Calculated properties

We ran HSE06 (partly with r²SCAN force constants) + T-matrix and Boltzmann transport on Ge_{Zr} in monoclinic zirconia (neutral point defects, number density 1·10²⁰ cm⁻³) (remark: the same calculation in r2SCAN missed its lab check; the host's anharmonic force constants fit less well than usual) and found that its average phonon-defect relaxation rate 1/τ at 1.5 THz, force-constant change only is 1.6 ns⁻¹, its average phonon-defect relaxation rate 1/τ at 2 THz, force-constant change only is 7.5 ns⁻¹, its average phonon-defect relaxation rate 1/τ at 3 THz, force-constant change only is 90 ns⁻¹, its average phonon-defect relaxation rate 1/τ at 4 THz, force-constant change only is 87 ns⁻¹, its average phonon-defect relaxation rate 1/τ at 6 THz, force-constant change only is 79 ns⁻¹ and its average phonon-defect relaxation rate 1/τ at 8 THz, force-constant change only is 120 ns⁻¹. When the reaction Si-Si + HBr → Si-Br + H-Si of one molecule with one Si-Si bond in Si₄₀O₇₀ model of amorphous SiOₓ with x = 1.75 (cleaving one typical 2.38 Å bond, attacked Si center with 3 O and 1 Si ligands, leaving Si with 3 O and 1 Si, angles to the bond at the leaving atom 107°, 108° and 118°) is calculated with r²SCAN on r²SCAN+rVV10 geometries (remark: not checked against measurements; the glass is a bond-switching model), the energy of the molecular precursor state relative to the gas-phase molecule plus the empty glass is 0.44 eV. When polar orthorhombic (Pca21) HfO2 with Mg on 3.12% of the cation sites, compensating vacancies on 1.56% of the O sites and uncompensated vacancies on 1.56% of the O sites (stress-free, one quasi-random Hf31MgO62 cell, uniform polarization reversal with oxygen crossing the cation planes, through Pbcm) is calculated with HSE06 on r²SCAN+rVV10 geometries, the calculated energy band gap (at the transition state) is 2.5 eV. We ran hybrid DFT (HSE06) on Si_{O} in ZnMgO₂ (Pmc2₁) (ordered alloy structure, 2a position with a local environment of 2 Mg and 2 Zn, site–neighbour distances averaging 1.98 Å) (remark: this charge state isn't settled) and found that its Si–O nearest-neighbour bond length for charge +3 is 1.67 Å, its Δr(Si) from the lattice site, q = +3 is 2.10 Å, its Si–O nearest-neighbour bond length for charge +2 is 1.69 Å and its Δr(Si) from the lattice site, q = +2 is 2.16 Å. When Zn diffusion along the Σ3 (111)[1-10] symmetric tilt grain boundary in fcc Cu is calculated with RPBE (remark: the same calculation in r2SCAN missed its lab check), the segregation energy relative to the most stable site in bulk Cu (negative = favourable) is 0.00 eV. When CH₃C(CH₂)OH* on W(110) is calculated with detailed balance with unit sticking on optB88-vdW//rev-vdW-DF2 (remark: the same calculation in rev-vdW-DF2 missed its lab check on binding energies), the log10 k_des(200 °C) in s⁻¹ is -2.3, the log10 k_des(300 °C) in s⁻¹ is 1.3 and the log10 k_des(400 °C) in s⁻¹ is 3.8. We ran CCSD(T)//ωB97X-D3(BJ) on gaseous Mg(OAc)2 (name: bis(acetato)magnesium) (remark: not checked against measurements; the ion is at best metastable) and found that its adiabatic electron affinity (AEA) is -0.11 eV and its anion vertical detachment energy is 0.79 eV. When F on O's site next to Mg on Al's site in α-Al2O3 (R-3c) (charge +1, spin 1/2, about C1 symmetry, nucleus: O with 3 Al at 1.88 to 2.08 Å and 1 Mg at 2.22 Å, with the most spin) is calculated with hybrid DFT (HSE06) (remark: HSE06, which gave the structure, may spread the hole too far), the p-orbital spin population in the atom's PAW sphere is 0.579 electrons. We ran DD-PBE0 on HSE06 geometries on the (Lu_{Hf} + W_{Hf}) complex in m-hafnium oxide (charge -1, spin 1, about C1 symmetry, nucleus: Hf with 7 O at 2.05 to 2.25 Å, 3.41 Å from the atom with the most spin) (remark: hardly checked against measurements for such a metal; the isotropic part lacks core polarization) and found that its ¹⁷⁷Hf Fermi contact hyperfine interaction is 8.01 MHz and its dipolar ¹⁷⁷Hf hyperfine coupling constant T (A∥ = a_iso + 2T) is -0.24 MHz. We ran binary-encounter-Bethe (BEB) theory on G0W0 levels//ωB97X-D3(BJ) on gaseous SnF2I (name: difluoroiodotin) (remark: not checked against measurements) and found that its total electron impact ionisation cross-section at 70 eV is 10.6 Å², its total electron impact ionisation cross-section at 100 eV is 10.3 Å², its total electron impact ionisation cross-section at 200 eV is 8.27 Å², its total electron impact ionisation cross-section at 500 eV is 4.93 Å² and its total electron impact ionisation cross-section at 1000 eV is 3.01 Å². We ran rev-vdW-DF2 on Ta(CH₃O)₄N* → Ta(CH₃O)₄* + N* on ε-TaN(101̄1) (N-terminated) (remark: the saddle has no imaginary mode on a rigid slab; the barrier may be too low, as DFT didn't follow the whole path) and found that its Ta–N distance in the transition state, breaking bond is 3.18 Å, its net QTAIM charge on the adsorbate in the transition state is -1.29 e and its ZPE correction to Ea,fwd is 0.00 eV. When a C atom (bonded to 3 H and N; one of 6 alike) of intact adsorbed HfCp(NMe2)3 on clean p(2×2)-reconstructed Si₀.₅Ge₀.₅(100) surface with asymmetric dimers (adsorbed at a surface density of 0.82 × 10¹⁴ per cm²) is calculated with PBEsol ΔSCF on r²SCAN+rVV10 geometries (remark: its lab check passed, but had no case like this; one random arrangement of the alloy; partly dissociated, with a bond stretched by over 18%; at best metastable, as a reacted form is lower), the C 1s binding energy (referenced to the vacuum level of the adsorbate-free surface, calibrated to one measured line) is 289.97 eV.